* SiCl3 on the Si-terminated (111) surface of CoSi2: RPBE//rev-vdW-DF2 (remark: the same calculation in rev-vdW-DF2 missed its lab check) formation energy relative to HCl(g), SiH4(g) and H2(g) -2.31 eV
* nitrogen substituting for oxygen in amorphous indium gallium oxide with In:Ga = 1:2, O site, d(O–Ga) = 1.94, 1.97 Å and d(O–In) = 2.19 Å in the pristine structure, EF = E_CBM, chemical potentials from ½N2 and ½O2: DD-PBE0 (remark: a learned potential made the glass; not checked against measurements, and a related check on crystals missed; a single hole may be bound too weakly; one site in one model) E_f (q = 0) 4.74 eV
* N on O's site in amorphous Ga-Zn oxide (Ga:Zn = 2:1), at an O site originally bonded to Ga at 1.83 Å, Ga at 1.94 Å, Zn at 2.09 Å, Fermi level at the conduction band minimum, against ½N2 and ½O2: DD-PBE0 (remark: a learned potential made the glass; not checked against measurements, and a related check on crystals missed; a single hole may be bound too weakly; one site in one model) E_f (q = 0) 4.90 eV
* Ru(CH3CH)Cp(CO)2 adsorbed on Ru(0001): optB88-vdW//rev-vdW-DF2 (remark: the same calculation in rev-vdW-DF2 missed its lab check; some starts fell apart, so it may be short-lived) formation energy ΔEf with respect to solid ruthenium and gaseous CH4, H2O and H2 8.38 eV
* SiN(C(CH3)(NCH(CH3)2))(CH(CH3)2) on Cu(111): r2SCAN+rVV10//rev-vdW-DF2 (remark: the same calculation in rev-vdW-DF2 missed its lab check) E_form using CH4, NH3, SiH4 and H2 gases as references 6.25 eV
* SiCl2N(C(CH3)(NCH3))(CH3) adsorbed on Ni/Si-terminated NiSi(010) (axes b < a < c): r2SCAN+rVV10//rev-vdW-DF2 (remark: the same calculation in rev-vdW-DF2 missed its lab check) formation energy w.r.t. CH4(g), NH3(g), SiH4(g), HCl(g) and H2(g) 0.11 eV
* CH2N adsorbed on Rh(111): rev-vdW-DF2 (remark: this method missed its lab check) formation energy relative to CH4(g), NH3(g) and H2(g) 1.02 eV
* HCOO on F-precovered Ir(111) (11.6 F/nm²), lateral cell area: 1.03 nm²: r2SCAN+rVV10//rev-vdW-DF2 (remark: the same calculation in rev-vdW-DF2 missed its lab check on clean surfaces) formation energy relative to H2O(g), CH4(g) and H2(g) 0.53 eV, coverage-induced change in adsorption energy from the clean surface (positive if weaker) -0.60 eV
* Hf(HN(CH3)2)(NH)(ads) on HfN(100) terminated by a mixed Hf/N layer: r2SCAN+rVV10//rev-vdW-DF2 (remark: the same calculation in rev-vdW-DF2 missed its lab check; the program warned about an electronic state) formation energy ΔEf with respect to solid hafnium and gaseous CH4, NH3 and H2 0.59 eV
* H2O impurity (one molecule, intact or as two OH) in amorphous 2:1:3 In-Ga-Zn oxide, at a site beside a void where it rests at charge 0 as two hydroxyls, with O bonded to Ga at 2.02 Å, In at 2.12 Å, and O bonded to Ga at 1.89 Å, Zn at 2.06 Å, In at 2.43 Å, Fermi level at the conduction band minimum, against water vapour: HISS (remark: a learned potential made the glass; not checked against measurements, and a related check on crystals missed; without dispersion; one site in one model) E_f (q = 0) -1.16 eV
* nitrogen-on-oxygen substitutional defect in amorphous indium-gallium-zinc oxide (In:Ga:Zn molar ratio of 5:1:6), O site originally coordinated by Ga (1.84 Å) and two In (2.06, 2.16 Å), EF at the CBM, referenced to ½N2 and ½O2: HISS (remark: a learned potential made the glass; not checked against measurements, and a related check on crystals missed; one site in one model) E_f (q = +1) 6.41 eV, E_f (q = -1) 3.70 eV
* self-trapped hole center in the peroxide configuration (q = +2) in amorphous In-Ga-Zn oxide (3:2:1 cation ratio), in a few-Å radius around a VBM O site, initial first shell: 3 In at 2.01, 2.04, 2.11 Å, εF at the CBM, w.r.t. the pristine host film: HSE06 hybrid DFT (remark: a learned potential made the glass; not checked against measurements, and a related check on crystals missed; one site in one model) E_f (q = +2) 2.73 eV
* C2H5 adsorbed on Mo(111): rev-vdW-DF2 (remark: this method missed its lab check) formation energy referenced to gas-phase CH4 and H2 0.62 eV
* one added water molecule (whole or as two hydroxyls) in amorphous In-Ga-Zn oxide (In:Ga:Zn = 2:3:1), at a site beside a void where it rests at charge 0 as two hydroxyls, with O bonded to Ga at 2.08 Å, In at 2.20 Å, In at 2.36 Å, and O bonded to In at 2.11 Å, In at 2.22 Å, Fermi level at the conduction band minimum, against water vapour: DD-PBE0 (remark: a learned potential made the glass; not checked against measurements, and a related check on crystals missed; without dispersion; one site in one model) E_f (q = 0) -0.65 eV
* interstitial H in a non-crystalline In-Ga-Zn mixed oxide (In:Ga:Zn = 2:1:2 by moles of metal), mean over 5 sites with 2 Zn around the site, Fermi level at the conduction band minimum, against ½H2: HSE06 hybrid DFT (remark: a learned potential made the glass; not checked against measurements) formation energy E_f of the -1 charge state (-1 state restricted to the hydride) 1.28 eV
* one Cl atom replacing one O atom in a-InGaZnO4 cooled at a rate of 3 K ps⁻¹, host O site with Zn/In/Zn/In neighbours originally at 2.02/2.07/2.10/2.12 Å, EF at CB minimum, w.r.t. ½Cl2 and ½O2: r2SCAN meta-GGA (remark: a learned potential made the glass; not checked against measurements; one site in one model; includes a lasting rearrangement of the glass) E_f (q = +1) 1.42 eV
* CH2CC on the silicon-terminated PtSi(011) surface, Miller index referred to axes b < a < c: optB88-vdW//rev-vdW-DF2 (remark: the same calculation in rev-vdW-DF2 missed its lab check) formation energy referenced to gas-phase CH4 and H2 4.04 eV
* SiCl2CH2CHCH2 adsorbed on Co/Si-terminated CoSi(100): RPBE//rev-vdW-DF2 (remark: the same calculation in rev-vdW-DF2 missed its lab check) E_form using CH4, SiH4, HCl and H2 gases as references 0.80 eV
* Ti(cyclo[CCHCHCHCH]) adsorbed on Si-terminated C49-TiSi2(021) (axes a < c < b): RPBE//rev-vdW-DF2 (remark: the same calculation in rev-vdW-DF2 missed its lab check) formation energy referenced to solid Ti and gas-phase CH4 and H2 5.12 eV
* C2H5 adsorbed on the N/Ti-terminated TiN(100) surface: rev-vdW-DF2 (remark: this method missed its lab check) formation energy referenced to gas-phase CH4 and H2 1.26 eV
* nitrogen-on-oxygen substitutional defect in amorphous indium-gallium-zinc oxide (In:Ga:Zn molar ratio of 5:1:3), parent site O, CN = 4: Zn 2.10 Å, In 2.10 Å, In 2.12 Å, In 2.33 Å, Fermi level: CBM, references: ½N2, ½O2: HISS (remark: a learned potential made the glass; not checked against measurements, and a related check on crystals missed; one site in one model) E_f (q = +1) 6.70 eV, E_f (q = -1) 3.86 eV
* CH2CCHC on the (0001) surface of cobalt: RPBE//rev-vdW-DF2 (remark: the same calculation in rev-vdW-DF2 missed its lab check) formation energy referenced to gas-phase CH4 and H2 6.15 eV
* Al(CH3CH(CH2)CH3)(MeCp) adsorbed on Al/Sc-terminated Al3Sc(111): rev-vdW-DF2 (remark: this method missed its lab check; some starts fell apart, so it may be short-lived) formation energy referenced to solid Al and gas-phase CH4 and H2 7.56 eV
* cyclo[CH2CH2CH2CH2CH2CH] adsorbed on Al-terminated γ-TiAl(110): rev-vdW-DF2 (remark: this method missed its lab check) formation energy referenced to gas-phase CH4 and H2 4.21 eV